Calculated properties

transition state 2 of the VO(OH)2-OVO(OH)2 + HF2⁻ reaction in aqueous solution (V–O scission, cluster model of V2O5), 3 further explicit waters, etchant at 1 mol/L, a path on which the metal first binds the new group; at this point: V-F forms and H transfer
functional: ωB97M-V/SMD//B3LYP-D4
V-O Wiberg bond order (bond to the leaving group): 0.58
IAO charge on the central V atom: 1.46 e
IAO charge q(O) of the leaving atom: -0.74 e
Wiberg bond order of the V–F bond being formed: 0.10

TS1 structure on the aqueous-phase pathway for V–O scission of VO(OH)2-OVO(OH)2 (a molecular model of V2O5) by the HF2⁻ anion, 3 further explicit waters, etchant at 1 mol/L, a path on which the metal first binds the new group; at this point: V-F forms and H transfer
functional: ωB97M-V/SMD//B3LYP-D4
V-O Wiberg bond order (bond to the leaving group): 0.86
IAO charge on the central V atom: 1.49 e
IAO charge q(O) of the leaving atom: -0.79 e
Wiberg bond order of the V–F bond being formed: 0.19

the first transition state in the aqueous cleavage of the V-O bond of VO(OH)2-OVO(OH)2 (a cluster model of V2O5) by HCl, 3 further explicit waters, etchant at 1 mol/L, its parts already together, a path on which the metal first binds the new group; at this point: V-Cl forms and H transfer
functional: ωB97M-V/SMD//B3LYP-D4
V-O Wiberg bond order (bond to the leaving group): 0.39
IAO charge on the central V atom: 1.43 e
IAO charge q(O) of the leaving atom: -0.77 e
Wiberg bond order of the V–Cl bond being formed: 0.51

second saddle point on the path by which F⁻ cleaves the V–O bond of the V2O5 model compound VO(OH)2-OVO(OH)2 in water, 3 further explicit waters, etchant at 1 mol/L, a path on which the metal first binds the new group; at this point: 2 H transfers
functional: ωB97M-V/SMD//B3LYP-D4
V-O Wiberg bond order (bond to the leaving group): 0.64
IAO charge on the central V atom: 1.47 e
IAO charge q(O) of the leaving atom: -0.81 e

first intermediate in the aqueous cleavage of the V-O bond of VO(OH)2-OVO(OH)2 (a cluster model of V2O5) by F⁻, 3 further explicit waters, etchant at 1 mol/L, a path on which the metal first binds the new group; at this point: with the bond whole and a new group other than water on the metal
functional: ωB97M-V/SMD//B3LYP-D4
V-O Wiberg bond order (bond to the leaving group): 0.86
IAO charge on the central V atom: 1.48 e
IAO charge q(O) of the leaving atom: -0.81 e
V-F WBO (newly formed bond): 0.65

the fourth transition state in the aqueous cleavage of the V-O bond of VO(OH)2-OVO(OH)2 (a cluster model of V2O5) by H2O2 (keeping its O-O bond), 3 further explicit waters, etchant at 1 mol/L, a path on which the metal first binds the new group; at this point: H transfer
functional: ωB97M-V/SMD//B3LYP-D4
V-O Wiberg bond order (bond to the leaving group): 0.59
IAO charge on the central V atom: 1.46 e
IAO charge q(O) of the leaving atom: -0.81 e